Computed values

monoclinic Pb3GeO5 in P2_1; r2SCAN; fully quasi-harmonic mean linear thermal expansivity at T = 300 K computed with r2SCAN: 12.4 ppm/K; r²SCAN fraction of the positive part of CTE(300 K) compensated by modes with γ_i < 0: 4 %
orthorhombic CaHfO3; r2SCAN; fully quasi-harmonic mean linear thermal expansivity at T = 300 K computed with r2SCAN: 8.2 ppm/K; r²SCAN fraction of the positive part of CTE(300 K) compensated by modes with γ_i < 0: 0.00 %; minimum principal CTE α_min at 300 K (r2SCAN): 2.3 ppm/K; maximum coefficient of linear thermal expansion in any direction at 300 K (r2SCAN): 12.2 ppm/K [observed: linear thermal expansion coefficient 7 10⁻⁶/K (283 to 1573 K)]
orthorhombic In2AlN3 in Cmc2_1; r2SCAN; fully quasi-harmonic mean linear thermal expansivity at T = 300 K computed with r2SCAN: 3.8 ppm/K; r²SCAN fraction of the positive part of CTE(300 K) compensated by modes with γ_i < 0: 3 %
orthorhombic MnNi4 in Cmmm; r2SCAN; fully quasi-harmonic mean linear thermal expansivity at T = 300 K computed with r2SCAN: 12.0 ppm/K; r²SCAN fraction of the positive part of CTE(300 K) compensated by modes with γ_i < 0: 0.00 %
monoclinic HfZr2C2 in C2/m; r2SCAN; fully quasi-harmonic mean linear thermal expansivity at T = 300 K computed with r2SCAN: 5.3 ppm/K; r²SCAN fraction of the positive part of CTE(300 K) compensated by modes with γ_i < 0: 0.00 %
tetragonal Fe2Ni3 in I4/mmm; r2SCAN; fully quasi-harmonic mean linear thermal expansivity at T = 300 K computed with r2SCAN: 13.0 ppm/K; r²SCAN fraction of the positive part of CTE(300 K) compensated by modes with γ_i < 0: 0.00 %
triclinic BaGa2SiSe6 in P1; r2SCAN; fully quasi-harmonic mean linear thermal expansivity at T = 300 K computed with r2SCAN: 15.3 ppm/K; r²SCAN fraction of the positive part of CTE(300 K) compensated by modes with γ_i < 0: 0.00 %
CaCo2O4 in Pnma; r2SCAN; fully quasi-harmonic mean linear thermal expansivity at T = 300 K computed with r2SCAN: 7.3 ppm/K; r²SCAN fraction of the positive part of CTE(300 K) compensated by modes with γ_i < 0: 0.00 %